First-principles data

cubic NaPrRuH6 (space group F-43m, no. 216) | PBEsol | density of states within about 0.4 eV of the Fermi level: 0.703 states/eV per atom | spin polarisation near the Fermi level: 99.99 % | largest spin moment on one atom: 1.909 μB
tetragonal MoFeGa (space group I4mm, no. 107) | rSCAN (remark: doubtful: it includes the strain energy of another functional's geometry) | energy of formation: 0.09 eV per atom
tetragonal Fe5Pt3 (space group I-4m2, no. 119) | r2SCAN | energy of formation: -0.23 eV per atom
vacancy-ordered double perovskite Rb2SnCl6 (space group Fm-3m) | AM05 | bulk modulus: 9 GPa